Calculated properties

| Formula | System | Theory | Remark | Isotropic HFCC of ⁶⁷Zn [MHz] | Smallest-magnitude principal value of the ⁶⁷Zn hyperfine tensor [MHz] | ⁶⁷Zn hyperfine tensor eigenvalue of second-largest magnitude [MHz] | Largest-magnitude ⁶⁷Zn A-tensor principal component [MHz] |
|---|---|---|---|---|---|---|---|
| amorphous In-Ga-Zn oxide (In:Ga:Zn = 5:1:6) | Zn atom (neighbours O at 1.91, 1.94, 1.96 and 2.37 Å; nearest metal Zn at 2.72 Å; 3.84 Å from the defect) at an O vacancy holding one H (charge 0; as H on metal; the missing O was bonded to 3 In and 1 Zn; nearest metals Zn at 1.9 Å, In at 2.5 Å, Zn at 2.6 Å, In at 2.6 Å and In at 2.8 Å) | r²SCAN | not checked against measurements; a learned potential made the glass; the structure isn't a minimum in HSE06; it may ionize in a larger cell; the isotropic part lacks core polarization; this form is never the stable one in HSE06 | 109 | 104 | 106 | 117 |
| In-Zn-O in the amorphous phase (In:Zn at. ratio 1:5) | Zn atom (neighbours O at 1.92, 1.96, 2.05 and 2.11 Å; H at 2.23 Å; nearest metal Zn at 2.97 Å; 2.23 Å from the defect) at interstitial H (charge 0; as H on metal; nearest metals Zn at 1.7 Å, Zn at 2.2 Å, Zn at 2.6 Å, In at 2.6 Å and Zn at 2.6 Å) | r²SCAN | a learned potential made the glass; the isotropic part lacks core polarization; this form is never the stable one in HSE06 | -19.2 | -18.1 | -18.2 | -21.2 |
| a-InGaZnO4 | Zn atom (neighbours O at 1.99, 1.99, 1.99 and 2.00 Å; nearest metal Zn at 2.81 Å; 4.59 Å from the defect) at an O vacancy (charge +1; the missing O was bonded to 1 In, 1 Ga and 2 Zn; nearest metals Ga at 1.9 Å, Zn at 2.3 Å, In at 2.4 Å, Zn at 2.4 Å and In at 3.6 Å) | HSE06 on r2SCAN geometries | not checked against measurements; a learned potential made the glass; it may ionize in a larger cell; the isotropic part lacks core polarization; this form is never the stable one in HSE06 | 18.8 | 18.0 | 18.1 | 20.1 |
| Ga-Zn-O in the amorphous phase (Ga:Zn at. ratio 1:5) | Zn atom (neighbours O at 1.91, 1.92 and 1.97 Å; nearest metal Ga at 2.76 Å; 1.77 Å from the defect) at an O vacancy (charge +1; the missing O was bonded to 2 Ga and 1 Zn; nearest metals Ga at 1.6 Å, Zn at 1.8 Å, Ga at 2.1 Å, Zn at 3.4 Å and Zn at 3.4 Å) | r²SCAN | not checked against measurements; a learned potential made the glass; the isotropic part lacks core polarization; this form is never the stable one in HSE06 | 48.7 | 35.1 | 42.9 | 68.1 |
| amorphous Ga-Zn oxide (Ga:Zn = 5:1) | Zn atom (neighbours O at 1.90, 1.96, 1.98 and 2.06 Å; nearest metal Zn at 3.00 Å; 2.45 Å from the defect) at an O vacancy holding two H (charge +1; as unbonded H and H on metal; the missing O was bonded to 3 Ga; nearest metals Ga at 1.7 Å, Ga at 2.1 Å, Ga at 2.5 Å, Ga at 3.0 Å and Ga at 3.4 Å) | LAK on r2SCAN geometries | a learned potential made the glass; the isotropic part lacks core polarization; this form is never the stable one in HSE06 | -14.9 | -13.7 | -15.1 | -15.9 |
| amorphous indium gallium zinc oxide with an atomic ratio of In:Ga:Zn = 1:1:4 | Zn atom (neighbours O at 1.84, 1.98 and 2.02 Å; nearest metal Ga at 2.76 Å; 1.71 Å from the defect) at an O vacancy (charge +1; the missing O was bonded to 1 Ga and 3 Zn; nearest metals Ga at 1.7 Å, Zn at 1.7 Å, Zn at 2.2 Å, Zn at 2.6 Å and Zn at 2.9 Å) | r²SCAN | not checked against measurements; a learned potential made the glass; the isotropic part lacks core polarization; this form is never the stable one in HSE06 | 2.0 | -1.9 | -9.5 | 17.4 |
| In-Zn-O in the amorphous phase (In:Zn at. ratio 1:3) | Zn atom (neighbours O at 1.91, 1.92 and 2.01 Å; nearest metal Zn at 3.01 Å; 2.0 Å from the defect) at an O vacancy (charge +1; the missing O was bonded to 1 In and 3 Zn; nearest metals Zn at 1.8 Å, Zn at 2.0 Å, Zn at 2.4 Å, In at 2.6 Å and Zn at 3.1 Å) | r²SCAN | not checked against measurements; a learned potential made the glass; it may ionize in a larger cell; the isotropic part lacks core polarization; this form is never the stable one in HSE06 | 130 | 121 | 124 | 143 |
| amorphous indium gallium zinc oxide with an atomic ratio of In:Ga:Zn = 3:1:2 | Zn atom (neighbours O at 1.87, 1.91, 2.07 and 2.23 Å; H at 1.96 Å; nearest metal Zn at 2.88 Å; 1.96 Å from the defect) at an O vacancy holding two H (charge +1; as two H on metals; the missing O was bonded to 2 In, 1 Ga and 1 Zn; nearest metals In at 2.1 Å, In at 2.1 Å, Ga at 2.3 Å, Zn at 2.8 Å and Ga at 3.3 Å) | LAK on r2SCAN geometries | a learned potential made the glass; the isotropic part lacks core polarization; this form is never the stable one in HSE06 | -42.8 | -35.3 | -37.9 | -55.4 |
| amorphous In-Ga-Zn oxide (In:Ga:Zn = 1:3:6) | Zn atom (neighbours O at 1.91, 1.98, 2.00 and 2.09 Å; nearest metal Ga at 2.76 Å; 3.48 Å from the defect) at interstitial H (charge 0; as H on metal; nearest metals Zn at 1.8 Å, Zn at 1.8 Å, Ga at 2.4 Å, Ga at 2.7 Å and Zn at 3.0 Å) | r²SCAN | a learned potential made the glass; the structure isn't a minimum in HSE06; the isotropic part lacks core polarization; this form is never the stable one in HSE06 | -5.9 | -5.1 | -6.0 | -6.8 |
| Ga-Zn-O in the amorphous phase (Ga:Zn at. ratio 1:1) | Zn atom (neighbours O at 1.93, 1.95, 1.98 and 2.11 Å; H at 2.21 Å; nearest metal Ga at 2.98 Å; 2.21 Å from the defect) at interstitial H (charge 0; as H on metal; nearest metals Zn at 1.8 Å, Zn at 1.9 Å, Zn at 2.2 Å, Zn at 2.6 Å and Zn at 2.8 Å) | r²SCAN | a learned potential made the glass; the structure isn't a minimum in HSE06; the isotropic part lacks core polarization; this form is never the stable one in HSE06 | -16.5 | -13.4 | -17.1 | -18.9 |
| amorphous In-Zn oxide (In:Zn = 1:2) | Zn atom (neighbours O at 1.94, 1.94 and 1.99 Å; nearest metal Zn at 2.63 Å; 1.73 Å from the defect) at an O vacancy (charge +1; the missing O was bonded to 3 Zn; nearest metals Zn at 1.7 Å, Zn at 1.8 Å, Zn at 2.1 Å, Zn at 2.9 Å and Zn at 3.2 Å) | LAK on r2SCAN geometries | not checked against measurements; a learned potential made the glass; it may ionize in a larger cell; the isotropic part lacks core polarization; this form is never the stable one in HSE06 | 235 | 223 | 224 | 257 |
| amorphous In-Ga-Zn oxide (In:Ga:Zn = 1:1:2) | Zn atom (neighbours O at 1.92, 1.94 and 1.96 Å; nearest metal Zn at 2.75 Å; 1.72 Å from the defect) at an O vacancy (charge +1; the missing O was bonded to 2 In and 2 Zn; nearest metals Zn at 1.7 Å, In at 2.3 Å, In at 2.8 Å, Zn at 3.1 Å and Ga at 3.1 Å) | r²SCAN | not checked against measurements; a learned potential made the glass; it may ionize in a larger cell; the isotropic part lacks core polarization; this form is never the stable one in HSE06 | 182 | 173 | 175 | 198 |